DFT results

| Crystal | Space group | System | Theory | Remark | Formation energy relative to that of Ti's most stable site (extreme Si-rich limit, where a native defect costs no energy) [eV] |
|---|---|---|---|---|---|
| NiSi2 | Fm-3m, no. 225 | Ti-on-Si substitution (Ti_Si) | PBEsol | not checked against measurements; the real crystal may never be dilute in its defects | 0.96 |